DFT results

Within r2SCAN, the (110) surface of ruthenium silicide (Ru3Si) (P4/mmm) is found to have a work function of 4.9 eV.

The (11-2) surface of yttrium palladium indium germanide (Y4Pd2InGe4) (C2/m) was studied in r2SCAN, where its work function equals 3.9 eV.

Within r2SCAN, the (100) surface of CaNiSn3 intermetallic (I4mm) (no spin) is found to have a work function of 4.0 eV.

Within r2SCAN, the (103) surface of ThMg intermetallic (P4/nmm) is found to have a work function of 3.5 eV.

The (201) surface of hafnium zirconium silicide (Hf3Zr2Si4) (P41212) was studied in r2SCAN, where its work function equals 4.1 eV.

Within r2SCAN+rVV10, the (041) surface of Th3Au (Cmcm) is found to have a work function of 3.3 eV.

The (151) surface of Ca3Au2Bi2 intermetallic (Cmmm) was studied in r2SCAN, where its work function equals 3.5 eV.

The (100) surface of bismuth nickel telluride (BiNiTe) (P213) (no spin) was studied in r2SCAN+rVV10, where its work function equals 4.4 eV.

The (112) surface of Mg4AgZn intermetallic (I422) was studied in r2SCAN, where its work function equals 3.9 eV.

The (0001) surface of Li3Cu4Al2 (P-3m1) was studied in r2SCAN, where its work function equals 2.7 eV.

Within r2SCAN, the (110) surface of FeIr7 intermetallic (Fm-3m) is found to have a work function of 5.0 eV.

The (112) surface of YCu4Si3 (P4/mmm) was studied in r2SCAN, where its work function equals 4.5 eV.